crystal & method & d$_{TS}$(Mo-I), breaking bond [Å] & magnitude of the TS imaginary frequency with the slab atoms held fixed [cm⁻¹] & transition-state net Bader charge of the adsorbate [e] & zero-point vibrational energy correction to the forward reaction barrier [eV] \\
\hline
loss of one I atom from adsorbed MoO$_2$I to the Mo(110) surface, leaving MoO$_2$* and I* & rev-vdW-DF2 & 4.12 & 39 & -2.15 & 0.00 \\